Calculations on rhombohedral Bi2S2Se [R-3m, rhombohedral] (uniaxially strained by +0.8% along [1-100]) with rVV10 (remark: without LO-TO splitting) yield a top zone-centre optical mode of 240 cm⁻¹. With DFT (PBEsol), we obtain for tetragonal LiFeF4 [I-4, tetragonal] (remark: without LO-TO splitting) a top zone-centre optical mode of 618 cm⁻¹.